First-principles data

With the study of a defect (r2SCAN+rVV10, against HSE06's band edges), we obtain for interstitial Se in In3GaSb4 [I-42m] a defect's formation energy in mid-gap, under the growth that favours it of 2.05 eV and an interstitial's formation energy in mid-gap, from its element of 1.11 eV.
With r2SCAN, we obtain for Zr₂Ir [Fd-3m] a density of 10.19 g/cm³, an energy above competing phases of 71 meV/atom, a cohesive energy of 6.86 eV/atom and a states at Fermi level of 1.03 per eV per atom.
With RPBE, we obtain for LiRh₃Zn₄ [I4/mmm] (remark: −0.55 eV and −0.34 eV on other faces) an adsorption energy of H by RPBE of -0.35 eV.
With RPBE, we obtain for VTe₄ [P4/mcc] (compare: elements) a volume in RPBE of 31.58 Å³ per atom, a formation energy in RPBE of -0.144 eV per atom and a largest moment on an atom in RPBE of 1.64 μB.
With r2SCAN+U, we obtain for Mg₃NiO₄ [Pm-3m] a bulk modulus of 175 GPa.
With r2SCAN, we obtain for CaPr2Ta2N6 [I4/mmm] a formation energy of -1.49 eV per atom.
With r2SCAN, we obtain for Cs₈Cd₇In₈RuF₄₈ [Cm] (remark: the magnetic order is undecided) a magnetic moment of 0.06 μB per atom.
With r2SCAN, we obtain for a neutral S vacancy in Y2PtS [Cmcm] (S-rich) a formation energy of 4.94 eV.
Calculations on RbMg4As2P [P4/mmm] with evGW0 from r2SCAN yield a least direct gap by evGW0 of 2.57 eV.
With r2SCAN+U, we obtain for BaYFe₂O₅ [Pmma] a magnetic moment of 0.00 μB per atom.
With r2SCAN, we obtain for Ti9O2N4 [C2/m] a surface energy of the lowest termination of the easiest face of 1.61 J/m² and a work function of the lowest termination of the easiest face of 2.77 eV.
Calculations on NiTeO₃ [Pnma] with r2SCAN+U yield a density of 6.63 g/cm³ and an energy above competing phases of 44 meV/atom.
Calculations on ThCl₂ [P6₃/mmc] with r2SCAN+rVV10 yield a magnetic moment of 0.00 μB per atom.
With r2SCAN, we obtain for the (110) surface of HfTiN2 [P4/mmm] (remark: on (110), O next to Hf, H to Hf and N) a barrier to splitting adsorbed H2O in r2SCAN of 0.22 eV and a transition-state energy for splitting H2O in r2SCAN of -0.526 eV.
Calculations on Tl2Ba2CaCu2O8 [I4/mmm] with r2SCAN yield a largest atomic moment of 0.43 μB, a magnetisation of 0.00 T, a size of the spin polarisation at Fermi level of 0.00 % and a lead of parallel spins over the best other order of -37 meV per magnetic atom.
Calculations on a neutral vacant Bi site in Sr₂BiFeS₅ [Pnma] (in the bismuth-rich limit) with r2SCAN+rVV10 yield a formation energy of 2.61 eV.
With r2SCAN, we obtain for Nd₅Se₂S₂ [R-3m] a bulk modulus of 68 GPa.
With r2SCAN, we obtain for Zr6CuBi2 [P-62m] a shear modulus of 60 GPa and a Young's modulus of 153 GPa.
With r2SCAN, we obtain for Co₃Ru [P-6m2] a formation energy of 0.15 eV per atom.
With r2SCAN+D4, we obtain for PrO(NO₃) [Aem2] a volume of 13.3 Å³ per atom.
With RPBE, we obtain for the (1 0 0) surface plane of Ni₂FeO₄ [Fd-3m] (slab: large) an adsorption energy of H by RPBE of -1.05 eV.
With r2SCAN+rVV10, we obtain for CdAu₂SnSe₃S [Cm] a magnetic moment of 0.00 μB per atom.
With HSE06, we obtain for Cu₂MgSiTe₃S [Cm] a calculated band gap of 1.72 eV.
With r2SCAN+rVV10, we obtain for BaHfN₂ [P4/nmm] a formation energy of -1.65 eV per atom.